Calculated properties

Calculations on Nb₄ScLaK₂O₁₂ (space group I4/mmm, No. 139) with DFT (r2SCAN) yield an electronic density of states near the Fermi level (within about 0.4 eV) of 0.396 states/eV per atom. Calculations on CuSr₂AsO₆ (space group Fm3̄m, No. 225) with DFT-PBE yield an electronic density of states near the Fermi level (within about 0.4 eV) of 0.549 states/eV per atom. With rSCAN, we obtain for the V(Ta)⁰ defect in TaRu₃ intermetallic (space group Pm3̄m, No. 221) (32-site supercell) an electronic density of states near the Fermi level (within about 0.4 eV) of 1.104 states/eV per atom. With DFT-PBE, we obtain for NbSiC₂ (space group P6₃mc, No. 186) an electronic density of states near the Fermi level (within about 0.4 eV) of 0.398 states/eV per atom. With DFT-PBE, we obtain for a titanium monoarsenide(112̄0) slab (space group P6₃/mmc, No. 194) (d_slab = 9.0 Å) an electronic density of states near the Fermi level (within about 0.4 eV) of 0.753 states/eV per atom. With DFT-PBE, we obtain for Cd substituting for Al (next to 9 Al and 2 Ru) in RuCuAl12 (space group Amm2) (1 in 48) an electronic density of states near the Fermi level (within about 0.4 eV) of 0.400 states/eV per atom. With DFT-PBEsol, we obtain for the Hf(Zr) defect in zirconium cobalt germanide Zr₄Co₇Ge₆ (space group Im3̄m, No. 229) (12.5% Hf doping) an electronic density of states near the Fermi level (within about 0.4 eV) of 0.541 states/eV per atom. Calculations on a vanadium-for-Nb substitution in tantalum niobium carbide TaNbC (space group P3m1, No. 156) (16.7% V doping) with DFT-PBE yield an electronic density of states near the Fermi level (within about 0.4 eV) of 0.400 states/eV per atom. With PBE+D3(BJ), we obtain for the v(V)⁰ defect in vanadium(IV) selenide (space group P3̄m1, No. 164) (24-site supercell) an electronic density of states near the Fermi level (within about 0.4 eV) of 0.665 states/eV per atom, a spin polarization P close to the Fermi level of 1.08 %, a total magnetization of the cell of 1.094 μ_B and a highest spin moment of any atom of 0.296 μ_B. With WC, we obtain for ScTaMo₄ intermetallic (space group F4̄3m, No. 216) an electronic density of states near the Fermi level (within about 0.4 eV) of 0.579 states/eV per atom. Calculations on TiNbCuAl₅ intermetallic (space group P4/mmm, No. 123) with optB88-vdW yield an electronic density of states near the Fermi level (within about 0.4 eV) of 0.700 states/eV per atom. Calculations on GaCuSSe (space group P3m1, No. 156) with PW91 yield an electronic density of states near the Fermi level (within about 0.4 eV) of 0.250 states/eV per atom. With AM05, we obtain for the V(Ir)⁰ defect in fcc iridium (space group Fm3̄m, No. 225) (36-site supercell) an electronic density of states near the Fermi level (within about 0.4 eV) of 1.007 states/eV per atom. Calculations on Ge substituting for Si (10-fold site) in CoCuSi4 (space group R-3m) (under +4.5% of biaxial strain in the (0001) plane ({111} on the underlying cubic axes), 1 in 16) with DFT-PBE yield an electronic density of states near the Fermi level (within about 0.4 eV) of 0.340 states/eV per atom. With DFT (LDA), we obtain for Cu₃Sn intermetallic (space group P6₃/mmc, No. 194) an electronic density of states near the Fermi level (within about 0.4 eV) of 0.277 states/eV per atom. With LAK, we obtain for SnGe3 (space group Fmm2) an electronic density of states near the Fermi level (within about 0.4 eV) of 0.039 states/eV per atom. Calculations on HfSTe (space group P21/m) with rev-vdW-DF2 yield an electronic density of states near the Fermi level (within about 0.4 eV) of 0.152 states/eV per atom. With RPBE, we obtain for the Ga(Al) defect in 211 MAX phase AlNb₂C (25% Ga doping) an electronic density of states near the Fermi level (within about 0.4 eV) of 0.391 states/eV per atom. Calculations on the hafnium vanadium oxide HfVO₄ (space group P4̄2₁m, No. 113) with WC yield an electronic density of states near the Fermi level (within about 0.4 eV) of 0.345 states/eV per atom, a spin polarization P close to the Fermi level of 98.02 % and a highest spin moment of any atom of 0.997 μ_B. Calculations on Zr3WRu2Si3 (space group Amm2) with rSCAN yield an electronic density of states near the Fermi level (within about 0.4 eV) of 0.363 states/eV per atom. With r²SCAN+rVV10, we obtain for the V(C)⁰ defect (site 2 of 2) in tantalum monocarbide (space group P6₃mc, No. 186) (32-site supercell) an electronic density of states near the Fermi level (within about 0.4 eV) of 0.380 states/eV per atom. Calculations on ordered Ge₀.₅Si₂.₅C (space group Amm2, No. 38) with DFT-PBEsol yield an electronic density of states near the Fermi level (within about 0.4 eV) of 0.179 states/eV per atom and an E_mix (ref. Ge₃Si₅ and C₃Si₅, both Amm2) of 157.9 meV/atom. With DFT-PBE, we obtain for δ-hafnium mononitride an electronic density of states near the Fermi level (within about 0.4 eV) of 0.308 states/eV per atom. With PBE+D3(BJ), we obtain for Sb substituting for S in Cu2STe (space group P4mm) (25% Sb) an electronic density of states near the Fermi level (within about 0.4 eV) of 0.510 states/eV per atom.